Calculated properties

Formula, Space group, Theory, In 5s orbital occupancy per atom, "Indium 5s band centre (filled states only, valence band top at zero) [eV]", In 5p orbital occupancy per atom, Ga 4s orbital occupancy per atom, "Gallium 4s band centre (filled states only, valence band top at zero) [eV]", Ga 4p orbital occupancy per atom
Ca₂InGaTe₅, Cmc2₁, r2SCAN+rVV10, 1.1, -5.71, 1.7, 1.2, -6.93, 1.9